Calculated properties

| compound | symmetry | system | method | remark | result |
|---|---|---|---|---|---|
| Li₂CdSiSe₄ | No. 121 | - | hybrid DFT (HSE06) | - | K_0 38 GPa |
| ScRhGaAl4 | P4/mmm | neutral Al vacancy, 28-atom cell | MS-B86bl | - | D(E) averaged from about 0.4 eV below to about 0.4 eV above E_F 0.352 states/eV per atom |
| TiTaNb2N4 | P4mm | neutral Ti vacancy, 32-atom cell, from the pure elements | r2SCAN+SOC | - | defect formation enthalpy ΔH_f 2.11 eV |
| CaLa₂HfO₆ | No. 146 | vanadium atom occupying a Hf lattice site, 1 out of 4 | r2SCAN+D3(BJ)-ATM | - | calculated energy of the lowest unoccupied state relative to the highest occupied state 0.839 eV |
| Ca₂IrSi | No. 160 | neutral vacant Ca site (site 2 of 2), periodic cell with 28 atoms | hybrid DFT (HSE06) | - | D(E) averaged from about 0.4 eV below to about 0.4 eV above E_F 0.594 states/eV per atom |
| CoPt₄Ni₃ | No. 12 | neutral vacant Ni site (next to 2 Co, 4 Ni and 6 Pt), periodic cell with 24 atoms | DFT (PBEsol) | - | D(E) averaged from about 0.4 eV below to about 0.4 eV above E_F 1.287 states/eV per atom; spin polarisation near the Fermi level -51.28 %; total spin magnetic moment of the cell 14.92 Bohr magnetons; maximum local spin moment 2.004 Bohr magnetons |
| Mn₄AuC₂As (112̄0) surface | No. 187 | t_film = 4.4 Å | HSE12s | doubtful | electron work function 4.60 eV |
| Ag₂ZnF₅ (110) surface | No. 63 | t_film = 8.0 Å | DFT (LDA) | doubtful: the gap is so narrow that the bands may be crossed or inverted | calculated direct gap E_g,dir 0.096 eV |
| Ba₂Pt₃ | No. 15 | neutral vacant Pt site (site 2 of 2), supercell size: 30 atoms, chemical potential limit: Ba-rich | hybrid DFT (HSE06) | doubtful: it includes the strain energy of another functional's geometry | defect formation enthalpy ΔH_f 0.51 eV |
| Al3AsSb2 | P63mc | (10-10) surface, 7.3 Å film | hybrid DFT (HSE06) | - | calculated direct gap E_g,dir 1.502 eV |
| TaCoAl₂ | No. 123 | neutral vacant Co site, periodic cell with 32 atoms | MS1 | - | D(E) averaged from about 0.4 eV below to about 0.4 eV above E_F 0.396 states/eV per atom |
| SrNiAl₂ (112̄0) surface | No. 166 | t_film = 10.4 Å | OFR2 | doubtful | D(E) averaged from about 0.2 eV below to about 0.2 eV above E_F 0.733 states/eV per atom |